DFT results

Q: What does TASK give for interstitial H near the Al2O3/Al0.25Ga0.75N(0001) interface (4.6 Å into the amorphous Al2O3 from interface 2, the N face, (000-1), of Al0.25Ga0.75N against Al2O3, bonded to 1 O at charge +1, bonded to 1 Al at charge -1) (remark: one site in one model; a metastable level in HSE06; the same calculation in HSE06 missed its lab check)?
A: The defect transition level (0/-1) above EV of Al0.25Ga0.75N is 0.76 eV.

Q: What does r2SCAN meta-GGA give for a Si dangling bond with three N back-bonds plus an added O atom near the interface between Si3N4 and the polar faces of Al0.25Ga0.75N (1.0 Å into the amorphous Si3N4 from interface 2, the N face, (000-1), of Al0.25Ga0.75N against Si3N4) (remark: one site in one model; a metastable level in HSE06; a lower structure may be missing; the passivant also bonds to other atoms; its rebonding leaves an atom further out short of a bond; the same calculation in HSE06 missed its lab check)?
A: The defect transition level (+1/0) above EV of Al0.25Ga0.75N is 2.21 eV.

Task: estimate the HSE06 hybrid DFT result for the Se-substituted N dangling bond (three Ga back-bonds) near the SiO2/polar Al0.25Ga0.75N interface (1.1 Å into the Al0.25Ga0.75N from interface 2, the N face, (000-1), of Al0.25Ga0.75N against SiO2) (remark: one site in one model; a metastable level; the defect moves or rebonds away from this site; this method missed its lab check).
Answer: defect transition level (+2/+1) above EV of Al0.25Ga0.75N 1.50 eV and defect transition level (+1/0) above EV of Al0.25Ga0.75N 1.14 eV